DFT results

Within DFT (PBEsol), the Rb5Au3O2(100) surface in Pbam (7.3 Å thick film) is found to have a surface energy of 0.26 J/m2. Within DFT (PBEsol), the (11-20) surface of MnRhAs in P63mc (6.0 Å film) is found to have a surface energy of 1.47 J/m2. the Sc3Au2Cu(110) surface in P4/mmm (4.7 Å thick film) was studied in BLYP (remark: doubtful: it includes the strain energy of another functional's geometry), where its surface energy equals 1.06 J/m2. The (110) surface of MgZr2Pt in P4mm (7.0 Å film) was studied in PET-OMAD-S (machine-learned potential), where its surface energy equals 1.47 J/m2. The (100) surface of Nb2TiMoC4 in I-4m2 (8.8 Å film) was studied in r2SCAN+D3(BJ)-ATM, where its surface energy equals 1.73 J/m2. Within MACE-MPA-0 (machine-learned potential), the Ti3Se(010) surface in Cmcm (14.1 Å thick film) is found to have a surface energy of 1.54 J/m2. Within hybrid DFT (HSE06), the IrNi2(001) surface in I4/mmm (10.3 Å thick film) (remark: doubtful: it includes the strain energy of another functional's geometry) is found to have a surface energy of 2.22 J/m2. Within DFT (r2SCAN), the Y4ScSe4(110) surface in I4/m (12.3 Å thick film) is found to have a surface energy of 0.82 J/m2.